Calculations on an In atom (bonded to 5 O; 3.89 Å from the defect) at an O vacancy holding one H (charge +1; as H on metal; the missing O was bonded to 3 In; nearest metals In at 2.0 Å, In at 2.2 Å, In at 2.5 Å, Ga at 3.4 Å and In at 3.4 Å) in non-crystalline In-Ga oxide of metal composition In:Ga = 1:1 with LAK on r2SCAN geometries (remark: such values missed their lab check, which had only other elements; a learned potential made the glass) yield a ¹¹⁵In quadrupole coupling C_Q (eQV_zz/h) of 220 MHz. Calculations on an In atom (with a share of the trapped electrons; neighbours O at 2.23, 2.24 and 2.33 Å; nearest metal Zn at 3.00 Å; 2.3 Å from the defect) at an O vacancy holding one H (charge -1; as H on metal; the missing O was bonded to 3 In and 1 Ga; nearest metals Ga at 2.3 Å, In at 2.3 Å, In at 2.4 Å, In at 2.5 Å and Zn at 3.1 Å) in amorphous In-Ga-Zn oxide (In:Ga:Zn = 1:2:1) with LAK on r2SCAN geometries (remark: such values missed their lab check, which had only other elements; a learned potential made the glass; it may ionize in a larger cell; metals trap two of the electrons, and in HSE06 such forms are almost never as stable as charge +1; includes a lasting rearrangement of the glass) yield a ¹¹⁵In quadrupole coupling C_Q (eQV_zz/h) of -290 MHz and an asymmetry parameter η of the electric field gradient tensor of 0.67. With r²SCAN, we obtain for an In atom (bonded to 5 O; 3.96 Å from the defect) at interstitial H (charge -1; as a hydroxyl; nearest metals In at 2.5 Å, Zn at 2.6 Å, In at 2.8 Å, Zn at 2.8 Å and Zn at 2.8 Å) in low-density a-InGaZnO4 model with ρ = 4.75 g·cm⁻³ (remark: such values missed their lab check, which had only other elements; a learned potential made the glass; metals trap two of the electrons, and in HSE06 such forms are almost never as stable as charge +1; includes a lasting rearrangement of the glass) a ¹¹⁵In quadrupole coupling C_Q (eQV_zz/h) of -128 MHz and an asymmetry parameter η of the electric field gradient tensor of 0.71. Calculations on an In atom (with a share of the trapped electrons; neighbours O at 2.12, 2.16, 2.18 and 2.57 Å; nearest metal Zn at 2.93 Å; 1.77 Å from the defect) at an O vacancy (charge 0; the missing O was bonded to 2 In and 2 Zn; nearest metals In at 1.8 Å, Zn at 2.0 Å, Zn at 2.1 Å, In at 2.4 Å and Zn at 3.2 Å) in amorphous multicomponent oxide with In, Ga and Zn cations in a mole ratio of 3:1:1 with LAK on r2SCAN geometries (remark: such values missed their lab check, which had only other elements; a learned potential made the glass) yield a ¹¹⁵In quadrupole coupling C_Q (eQV_zz/h) of 324 MHz and an asymmetry parameter η of the electric field gradient tensor of 0.17. With LAK on r2SCAN geometries, we obtain for an In atom (bonded to 6 O; 3.64 Å from the defect) at interstitial H (charge +1; as a hydroxyl; nearest metals Zn at 2.4 Å, Zn at 2.6 Å, In at 2.7 Å, In at 2.9 Å and Zn at 3.0 Å) in amorphous multicomponent oxide with In, Ga and Zn cations in a mole ratio of 5:1:6 (remark: such values missed their lab check, which had only other elements; a learned potential made the glass) a ¹¹⁵In quadrupole coupling C_Q (eQV_zz/h) of 130 MHz. Calculations on an In atom (bonded to 6 O at 2.12 to 2.28 Å) (the lower in coupling of 2 such) in amorphous In-Ga oxide (In:Ga = 2:1) (defect-free, quenched sample 1) with r2SCAN with semicore states (remark: such values missed their lab check, which had only other elements; a learned potential made the glass; the sign means little, as η is near 1) yield a ¹¹⁵In quadrupole coupling C_Q (eQV_zz/h) of -71 MHz. With LAK on r2SCAN geometries, we obtain for an In atom (bonded to 5 O; 2.99 Å from the defect) at an O vacancy holding one H (charge -1; as H on metal; the missing O was bonded to 3 In and 1 Zn; nearest metals In at 1.7 Å, Zn at 2.0 Å, Zn at 2.2 Å, Zn at 2.7 Å and Zn at 3.0 Å) in non-crystalline In-Zn oxide of metal composition In:Zn = 1:3 (remark: such values missed their lab check, which had only other elements; a learned potential made the glass; it may ionize in a larger cell; metals trap two of the electrons, and in HSE06 such forms are almost never as stable as charge +1) a ¹¹⁵In quadrupole coupling C_Q (eQV_zz/h) of 173 MHz. Calculations on an In atom (bonded to 5 O; 3.70 Å from the defect) at interstitial H (charge -1; as a hydroxyl; nearest metals Zn at 2.6 Å, In at 2.7 Å, In at 2.8 Å, Zn at 2.9 Å and In at 3.1 Å) in non-crystalline In-Zn oxide of metal composition In:Zn = 2:1 with LAK on r2SCAN geometries (remark: such values missed their lab check, which had only other elements; a learned potential made the glass; it may ionize in a larger cell; metals trap two of the electrons, and in HSE06 such forms are almost never as stable as charge +1) yield a ¹¹⁵In quadrupole coupling C_Q (eQV_zz/h) of 231 MHz.